Simulation summary

1. hexagonal barium gallate (BaGa2O4) (#182), (10-10) facet, Ga2O3-terminated, with Ga2O3 beneath, from the bulk band edges: DFT-r2SCAN ionization energy 7.15 eV
2. Ba3Si4P6 (P21/m), (011) surface, ending in 2 Ba over Si, from the bulk band edges: DFT-HSE06 ionization energy 3.76 eV
3. cubic LaNiBi (#216), (100) facet, Ni-terminated, with LaBi beneath, from the bulk band edges: DFT-r2SCAN ionization energy 3.88 eV
4. orthorhombic barium nitridoborate (Ba3B2N4) (#19), (102) facet, terminated by half a plane of N, with half a plane of Ba, half a plane of N and N beneath, from the bulk band edges: DFT-r2SCAN ionization energy 3.55 eV
5. tetragonal MgCdSi2As4 (#82), (101) facet, terminated by half a plane of As, with Mg beneath, from the bulk band edges: DFT-r2SCAN ionization energy 4.84 eV
6. rhombohedral lithium nitrate (LiNO3) (#167), (10-11) facet, terminated by half a plane of LiO2, with NO beneath, from the bulk band edges: DFT-HSE06 ionization energy 8.77 eV
7. rhombohedral Sr4PtO6 (#167), (11-20) facet, terminated by 2 Sr, with 2 O beneath, from the bulk band edges: DFT-HSE06 ionization energy 4.07 eV
8. orthorhombic silver metasilicate (Ag2SiO3) (#19), (001) facet, Ag-terminated, with O beneath, from the bulk band edges: DFT-HSE06 ionization energy 5.89 eV